Compound & Case & Theory & Remark & Result \\
\hline
amorphous SiO2 (4.1 OH/nm²) & etch step (*O)3Si(OH) + H2O(g) → (*O)2Si(OH)2 + *OH (H2O breaking the Si-O back bond), one Si at the site coordinated before the step to O at 1.60, 1.63, 1.64 and 1.64 Å, 1.45 nm² simulation cell & ωB97M-V//r²SCAN+rVV10 & r2SCAN+rVV10 missed its lab check on barriers; a higher saddle may lie on the way; one patch of a glass that a learned potential made; one site of one small amorphous model; the surface is metastable, as it has a lower form & intrinsic activation energy (relative to the adsorbed reactant) 1.64 eV; transition-state energy relative to the separated reactants 1.07 eV; E_a,rev 1.95 eV \\
dimer-reconstructed Si(100)-(2×1) surface with each dimer atom capped by one H & etch step (*Si)2(*SiH)SiH + HF(g) + NH3(g) → (*Si)2(*SiH)SiF + H2(g) + NH3(g) (HF replacing H, with NH3 as the proton's relay), 1.18 nm² supercell & HSE06-D3(BJ)//r²SCAN+rVV10 & r2SCAN+rVV10 missed its lab check on barriers; a barrierless path may exist; a higher saddle may lie on the way; the saddle covers only a later part of the step & intrinsic activation energy (relative to the adsorbed reactant) 0.60 eV; transition-state energy relative to the separated reactants -0.27 eV \\